Computed values

At the PET-OMAD-S (machine-learned potential) level, Ti3Pt3Ge2C (I-4m2) shows a bulk modulus B0 of 170 GPa.

According to PET-OMAD-S (machine-learned potential), Ti₂VMoN₂ (Imm2) has a bulk modulus B0 of 198 GPa.

At the AM05 level, half-Heusler ZrPdGe shows a bulk modulus B0 of 144 GPa.

At the PBEsol level, Au₂InAlS₂Se₂ (C2) shows a bulk modulus B0 of 40 GPa.

At the PBEsol level, Be₄Te₃O (P4̄3m) shows a bulk modulus B0 of 78 GPa.

According to EAM (force field), Ni5Ag (P4/mmm) has a bulk modulus B0 of 132 GPa.

According to SevenNet-l3i5 (machine-learned potential), Sr₃Y₂Ag₂O₅Se₂ (I4/mmm) has a bulk modulus B0 of 72 GPa.

At the PBEsol level, NbRu₃B (Pm3̄m) shows a bulk modulus B0 of 288 GPa.

At the PET-OMat-S (machine-learned potential) level, ZrGe₂C₃ (Imm2) shows a bulk modulus B0 of 146 GPa.

According to PBEsol, Ti₂NbCuAl₄ (Pmmm) has a bulk modulus B0 of 129 GPa.

At the MACE-MPA-0 (machine-learned potential) level, WPt (Amm2) shows a bulk modulus B0 of 304 GPa.

According to PBEsol, KNaLiAs (R3m) has a bulk modulus B0 of 17 GPa.

At the PBEsol level, CoPtNi (Imm2) shows a bulk modulus B0 of 247 GPa.

According to r2SCAN, CsSnTeS₂ (P1) has a bulk modulus B0 of 15 GPa.

At the PBEsol level, Au₂ZnGeTe₄ (I4̄) shows a bulk modulus B0 of 55 GPa.

At the PET-OMAD-S (machine-learned potential) level, Rb₂AuH₅ (I4mm) shows a bulk modulus B0 of 12 GPa.